When Fm-3m Al(111) on P-6m2 GaSe(0001) is calculated with r²SCAN+rVV10 with HSE06 band edges (remark: this method failed a lab check: a barrier's change between two metals on one substrate), the n-type Schottky barrier is 0.530 eV and the p-type Schottky barrier is 1.25 eV. Experiment gives Al on GaSe a Schottky barrier for holes of 1.05 eV (single crystal, p-type, cleaved surface, internal photoemission).

When a Ta2C(10-10)/AlGaN2(010) [wurtzite (10-10)] Schottky contact is calculated with r²SCAN+rVV10 with HSE06 band edges (remark: this method failed a lab check: a barrier's change between two metals on one substrate), the n-type Schottky barrier is 1.82 eV and the p-type Schottky barrier is 2.57 eV.

We ran r²SCAN with HSE06 band edges on the interface between MoSi2 and ZnS(110) (remark: this method failed a lab check: a barrier's change between two contacts on one III–V crystal; this method failed a lab check: a barrier's change between two nitrides or other such compounds on Si or Ge) and found that its n-type Schottky barrier is 1.53 eV and its p-type Schottky barrier is 1.83 eV.

We ran r²SCAN+rVV10 with HSE06 band edges on an Al(110)/LaFeO3(100) Schottky contact (remark: this method failed a lab check: a barrier's change between two metals on one substrate) and found that its n-type Schottky barrier is 1.10 eV and its p-type Schottky barrier is 2.56 eV.

When a NbPd3(001)/MgO(100) Schottky contact is calculated with r²SCAN+rVV10 with HSE06 band edges (remark: this method failed a lab check: a barrier's change between two metals on one substrate), the n-type Schottky barrier is 2.49 eV and the p-type Schottky barrier is 4.20 eV.

When NbSi2 on In2AsP(110) is calculated with r²SCAN with HSE06 band edges (remark: this method failed a lab check: a barrier's change between two contacts on one III–V crystal; this method failed a lab check: a barrier's change between two nitrides or other such compounds on Si or Ge), the n-type Schottky barrier is -0.188 eV and the p-type Schottky barrier is 0.939 eV.

When 1L MoTe2 supported on Mg(0001) is calculated with r²SCAN+rVV10 with HSE06 band edges (remark: this method failed a lab check: a barrier's change between two contacts, against spectra), the n-type Schottky barrier is 0.474 eV and the p-type Schottky barrier is 0.902 eV.

When 1L PtSe2 supported on TaN(100) is calculated with r²SCAN+rVV10 with HSE06 band edges (remark: the sheet didn't stay whole; this method failed a lab check: a barrier's change between two contacts, against spectra), the n-type Schottky barrier is 0.835 eV and the p-type Schottky barrier is 0.906 eV.

We ran r²SCAN+rVV10 with HSE06 band edges on an In(101)/LaRhO3(110) Schottky contact (remark: this method failed a lab check: a barrier's change between two metals on one substrate) and found that its n-type Schottky barrier is 0.603 eV and its p-type Schottky barrier is 1.54 eV.

We ran r²SCAN+rVV10 with HSE06 band edges on P4/nmm HfSiS(001) on P4/nmm LaOCl(001) (remark: this method failed a lab check: a barrier's change between two metals on one substrate) and found that its n-type Schottky barrier is 2.46 eV and its p-type Schottky barrier is 3.14 eV.

When a bcc W(110)/HfSiO4(110) Schottky contact, fit 2 is calculated with r²SCAN+rVV10 with HSE06 band edges (remark: this method failed a lab check: a barrier's change between two metals on one substrate), the n-type Schottky barrier is 2.38 eV and the p-type Schottky barrier is 4.91 eV.

When an YSb(100)/Ge(110) Schottky contact, fit 2 is calculated with r²SCAN+rVV10 with HSE06 band edges (remark: this method failed a lab check: a barrier's change between two metals on one substrate), the n-type Schottky barrier is 0.660 eV and the p-type Schottky barrier is 0.0112 eV.

We ran r²SCAN+rVV10 with HSE06 band edges on 1L ZrNCl supported on Ca2N (remark: the sheet didn't stay whole; this method failed a lab check: a barrier's change between two contacts, against spectra) and found that its n-type Schottky barrier is -0.477 eV and its p-type Schottky barrier is 3.36 eV.

When the interface between K and ZnS(110) is calculated with r²SCAN with HSE06 band edges (remark: this method failed a lab check: a barrier's change between two contacts on one III–V crystal; this method failed a lab check: a barrier's change between two nitrides or other such compounds on Si or Ge), the n-type Schottky barrier is 0.0438 eV and the p-type Schottky barrier is 3.31 eV.

We ran r²SCAN+rVV10 with HSE06 band edges on 1L SnSe supported on Cu(110) (remark: the sheet didn't stay whole; this method failed a lab check: a barrier's change between two contacts, against spectra) and found that its n-type Schottky barrier is 0.523 eV and its p-type Schottky barrier is 1.02 eV.

When I4/mcm Zr2Si(001) on P21/c ZrO2(11-1) is calculated with r²SCAN+rVV10 with HSE06 band edges (remark: this method failed a lab check: a barrier's change between two metals on one substrate), the n-type Schottky barrier is 0.946 eV and the p-type Schottky barrier is 4.26 eV.

We ran r²SCAN+rVV10 with HSE06 band edges on monolayer WS2 on Nb2CS2 (remark: this method failed a lab check: a barrier's change between two contacts, against spectra) and found that its n-type Schottky barrier is 1.74 eV and its p-type Schottky barrier is 0.327 eV.

When the interface between Pt and InAs(110) is calculated with r²SCAN with HSE06 band edges (remark: this method failed a lab check: a barrier's change between two contacts on one III–V crystal; this method failed a lab check: a barrier's change between two nitrides or other such compounds on Si or Ge), the n-type Schottky barrier is -0.344 eV and the p-type Schottky barrier is 0.593 eV.

We ran r²SCAN+rVV10 with HSE06 band edges on an Au(111)/NaInS2(10-14) Schottky contact (remark: this method failed a lab check: a barrier's change between two metals on one substrate) and found that its n-type Schottky barrier is 0.930 eV and its p-type Schottky barrier is 1.87 eV.

We ran r²SCAN+rVV10 with HSE06 band edges on W(110) on ScPO4(100) (zircon structure) and found that its n-type Schottky barrier is 2.07 eV.

We ran r²SCAN+rVV10 with HSE06 band edges on a Na(111)/CdCl2(0001) Schottky contact (remark: this method failed a lab check: a barrier's change between two metals on one substrate) and found that its n-type Schottky barrier is -0.0315 eV and its p-type Schottky barrier is 4.89 eV.

We ran r²SCAN+rVV10 with HSE06 band edges on 1L ZrNCl supported on MoSi2(110) (remark: this method failed a lab check: a barrier's change between two contacts, against spectra) and found that its n-type Schottky barrier is 0.139 eV and its p-type Schottky barrier is 2.74 eV.

When a Pt(110)/SrIn2O4(001) Schottky contact is calculated with r²SCAN+rVV10 with HSE06 band edges (remark: this method failed a lab check: a barrier's change between two metals on one substrate), the n-type Schottky barrier is 0.946 eV and the p-type Schottky barrier is 2.54 eV.

When P-6m2 WC(10-10) on P63mc AlN(10-10) is calculated with r²SCAN+rVV10 with HSE06 band edges (remark: this method failed a lab check: a barrier's change between two metals on one substrate), the n-type Schottky barrier is 2.79 eV and the p-type Schottky barrier is 2.85 eV.